| formula | case | functional | remark | length of the shortest Al–O bond at the 4-coordinated Al site [Å] | distance from 4-coordinate Al to its farthest O neighbor [Å] | length of the shortest Al–O bond at the 6-coordinated Al site [Å] | distance from 6-coordinate Al to its farthest O neighbor [Å] |
|---|---|---|---|---|---|---|---|
| α-In2Se3-structured Al2O3 single layer | relaxed from a polar start, fourfold metal below and sixfold above | r2SCAN+rVV10 | not checked against measurements; another form is lower than the polar one | 1.69 | 1.79 | 1.80 | 2.12 |